First-principles data

rev-vdW-DF2 on r2SCAN+rVV10 geometries predicts that one titanium atom on an unsupported 1T-PtS2 monolayer with two sulfur vacancies, one on each side, at the closest possible distance (remark: not checked against measurements; may not be converged; the empty opening is metastable; a lower state that displaces an atom of the sheet isn't counted) has an out-of-plane migration barrier through the layer, starting at the deepest site of 0.47 eV.

HSE06+rVV10 on r2SCAN+rVV10 geometries gives single Sr atom on free-standing ML 1H-MoS2 with a pair of nearest-neighbour vacant S columns (remark: not checked against measurements; assumes that the spin changes freely; a lower state that displaces an atom of the sheet isn't counted) an out-of-plane migration barrier through the layer, starting at the deepest site of 4.23 eV.

HSE06+rVV10 on r2SCAN+rVV10 geometries predicts that single Mn atom on freestanding 1T-SnS2 monolayer with one S vacancy in the top S layer (remark: not checked against measurements; may not be converged; assumes that the spin changes freely; a lower state that displaces an atom of the sheet isn't counted) has an out-of-plane migration barrier through the layer, starting at the deepest site of 1.84 eV.

rev-vdW-DF2 on r2SCAN+rVV10 geometries predicts that one molybdenum atom on an unsupported 1T-HfSe2 monolayer with two selenium vacancies, one on each side, at the closest possible distance (remark: not checked against measurements; may not be converged; the empty opening is metastable) has an out-of-plane migration barrier through the layer, starting at the deepest site of 1.02 eV.

r2SCAN+rVV10 predicts that Hf/1H-MoTe2 free-standing monolayer with one Te2 double vacancy, both Te atoms of a column removed (one Hf atom) (remark: not checked against measurements; the saddle is unconfirmed; leaving the opening costs more; at its deepest site the atom has taken the place of one Mo, which it pushed off) has an out-of-plane migration barrier through the layer, starting at the deepest site of 1.11 eV.

RPBE on r2SCAN+rVV10 geometries predicts that single Mn atom on free-standing ML 1H-MoSe2 with a pair of nearest-neighbour vacant Se columns (remark: not checked against measurements; the path didn't fully converge; assumes that the spin changes freely; leaving the opening costs more) has an out-of-plane migration barrier through the layer, starting at the deepest site of 0.55 eV.

HSE06+rVV10 on r2SCAN+rVV10 geometries predicts that one antimony atom on an unsupported, defect-free monolayer of 1T-ZrS2 (remark: not checked against measurements) has an out-of-plane migration barrier through the layer, starting at the deepest site of 2.85 eV.

HSE06+rVV10 on r2SCAN+rVV10 geometries predicts that one hafnium atom on an unsupported 1T-HfS2 monolayer with two sulfur vacancies, one on each side, at the closest possible distance (remark: not checked against measurements; assumes that the spin changes freely; a site away from the opening is lower) has an out-of-plane migration barrier through the layer, starting at the deepest site of 2.13 eV.